DFT results

GeInSbTe4 (space group Cm), on the lattice of GeBiSbTe4 by hybrid DFT (HSE06) => theoretical band gap 0.0 eV
rhombohedral InCu5F8 (space group R-3m) by SCAN => density of states within about 0.4 eV of the Fermi level 0.935 states/eV per atom
tetragonal MnAl (space group P4/mmm), +2.4% (001) biaxial strain, out-of-plane dimension fixed by DFT (r2SCAN) (remark: not the ground state) => magnetic moment 0.0 μB/atom
cubic GaCo6MgC2 (space group Fm-3m) by DFT (r2SCAN) => theoretical band gap 0.0 eV
orthorhombic Ga5Ir2Ba (space group Immm) by DFT (r2SCAN) => elastic Debye temperature 238.2 K
rhombohedral Al3Ga2NP4 (space group R3m) by DFT (r2SCAN) => volume 18 Å³/atom
Ni2SbAsO8 (space group Imm2) by SevenNet-0 (machine-learned potential) => shear modulus (Hill average) 44.96 GPa, Young's modulus (Hill average) 117.7 GPa, Poisson's ratio (Hill average) 0.309, longitudinal speed of sound in a polycrystal 5.284 km/s, transverse speed of sound in a polycrystal 2.778 km/s, elastic Debye temperature 422.4 K
tetragonal Zn3Ni2W (space group P4/mmm) by DFT (PBEsol) (remark: without LO-TO splitting) => highest zone-center phonon 264 cm-1